First-principles data

1. hydrogen bromide (HBr) in Pnma, #62, (021)-oriented surface: r2SCAN+D4 surface energy 0.08 J/m2